Q: What does r2SCAN give for Y4CoCu3 (Pmm2)?
A: The average energy of a set of vacancies is 1.37 eV.

Q: What does r2SCAN give for Mn2Ni (#139)?
A: The average energy of a set of vacancies is 1.29 eV.

Q: What does r2SCAN give for Zr2Ni3 (#43)?
A: The average energy of a set of vacancies is 1.65 eV.

Q: What does r2SCAN give for MnFe8 (#139)?
A: The average energy of a set of vacancies is 1.74 eV.

Q: What does PBEsol give for ZrNi2Si3 (#139)?
A: The average energy of a set of vacancies is 1.98 eV.

Task: estimate the r2SCAN result for Th3Pd2Ge4 (C2/m).
Answer: average energy of a set of vacancies 1.52 eV

Task: estimate the r2SCAN result for Fe13Ge2 (P-1).
Answer: average energy of a set of vacancies 1.34 eV

Q: What does r2SCAN give for LaNi4Cu (#187)?
A: The average energy of a set of vacancies is 1.17 eV.

Q: What does r2SCAN give for LaMg4Al2 (#136)?
A: The average energy of a set of vacancies is 1.11 eV.

Task: estimate the r2SCAN result for ScFe2 (Fd-3m).
Answer: average energy of a set of vacancies 2.57 eV

Task: estimate the r2SCAN result for Nb4CrSi3 (I4/mcm).
Answer: average energy of a set of vacancies 2.31 eV

Q: What does PBEsol give for Ti3Cr2Ge3 (#193)?
A: The average energy of a set of vacancies is 1.83 eV.